Calculated properties

Calculations on a $\mathrm{Va_{Cr}}$ (q = 0) center (next to 2 Cr and 6 V) in V$_3$Cr$_5$ intermetallic in Im$\bar{3}$m (calculated in a cell of 32 atoms) with DFT-r2SCAN yield a density of states within about 0.4 eV of the Fermi level of 0.860 states/eV per atom.

Calculations on the (110) surface of Ta$_9$Nb$_2$ intermetallic in C2/m (8.9 Å thick film) with DFT-r2SCAN yield a mean distance to the nearest neighbour of 2.733 Å, a distance between the film's outermost nuclei of 7.875 Å and a shortest distance between two atoms of 2.625 Å.

Calculations on the (10$\bar{1}$0) surface of tin nickel fluoride (Sn$_2$NiF$_6$) in P$\bar{3}$ (5.1 Å thick film) with DFT-HSE06 yield a surface energy of 0.1 J/m².

Calculations on the (100) surface of manganese aluminum silicide (Mn$_2$AlSi) in I4/mmm (7.5 Å thick film) with AM05 yield a net moment of 1.3 μB per atom.

Calculations on the (10-10) surface of RuCoCu in P-3m1 (8.9 Å film) with DFT-HSE06 yield a density of states within about 0.2 eV of the Fermi level of 0.362 states/eV per atom, a spin polarisation near the Fermi level of -22.89 % and a largest spin moment on one atom of 2.302 μB.

With DFT-r2SCAN, we obtain for the (0001) surface of Au in R-3m (4.8 Å film) a surface energy of 0.8 J/m². In experiments on Au (fcc, Fm-3m), the mean surface energy is 1.4 J/m² (solid surface tension).

With DFT-HSE06, we obtain for ordered TaW$_{0.75}$Mo$_{0.25}$ in Pmmm a density of states within about 0.4 eV of the Fermi level of 0.666 states/eV per atom.

With r2SCAN+rVV10, we obtain for the (11-20) surface of Sc2SeS in R3m (10.9 Å film) a surface energy of 1.4 J/m².

With DFT-HSE06, we obtain for a neutral Ir-on-Ag antisite in Sc4Ir3Ag in R-3m (32-atom cell, from the pure elements) (remark: doubtful: it includes the strain energy of another functional's geometry) a defect formation energy of -1.8 eV.

With PET-OMat-S (machine-learned potential), we obtain for La$_3$NbBi$_5$ intermetallic in P6$_3$/mcm a shear modulus (Hill average) of 25.44 GPa, a Young's modulus (Hill average) of 65.82 GPa, an elastic constant C11 of 89.13 GPa, an elastic constant C12 of 44.00 GPa, an elastic constant C13 of 31.28 GPa and an elastic constant C33 of 88.04 GPa.

With HSEsol, we obtain for a sheet of Sc2BiSbTe6 in Cm (2 layers) (remark: doubtful) an ionization potential of 5.5 eV.

Calculations on the (001) surface of Sr$_4$RhAg intermetallic in C2/c (11.5 Å thick film) with r2SCAN+D3(BJ)-ATM yield a work function of 2.5 eV.